Calculated properties

DFT (r2SCAN) run on La3Sn4 intermetallic (space group Cmcm), (010) face finished: surface energy σ = 0.67 J/m^2
r2SCAN+rVV10 run on hafnium nitride Hf5N2 (space group C2/c), (112) face finished: surface energy σ = 2.32 J/m^2
DFT (r2SCAN) run on NaCu2Al3 intermetallic (space group P6/mmm) finished: bulk elastic modulus = 77 GPa
r2SCAN+rVV10 run on mercury beryllium telluride Hg3BeTe4 (space group P-43m), neutral missing tellurium atom, Te-rich conditions finished: formation energy E_f = 1.53 eV
hybrid DFT (HSE06) run on GeSi7O16 (space group Immm) finished: calculated electronic band gap E_g with SOC included = 6.70 eV
DFT (r2SCAN) run on Fe8Al intermetallic (space group I4/mmm), (110) face finished: adsorption energy E_ads of H at the r2SCAN level = -0.76 eV, energy of adsorption of CH3 (r²SCAN meta-GGA) = 0.14 eV, difference in adsorption energy (H minus CH3) at the r2SCAN level = -0.90 eV
r2SCAN+rVV10 run on Sc4In2O (space group I4/mmm) finished: bulk elastic modulus = 86 GPa
r2SCAN+rVV10 run on β-NaFeO2-type magnesium silicon nitride finished: net magnetic moment μ = 0.00 μB per atom